| formula | symmetry | method | remark | ΔH$_{mix}$ relative to TeAsCl (P63mc) and TeBiCl (P63mc) [meV/atom] |
|---|---|---|---|---|
| As1 Bi1 Cl2 Te2 | Cm | rev-vdW-DF2 | doubtful: it includes the strain energy of another functional's geometry | 12.19 |